First-principles data

Task: estimate the r²SCAN result for Ti3C2 in R-3m (at 5 GPa).
Answer: lattice parameter along the a axis 3.050 Å, lattice constant c 21.91 Å, ρ 4.731 g cm⁻³, ⟨d_NN⟩ 2.094 Å and mean first-shell distance at the Ti site 2.126 Å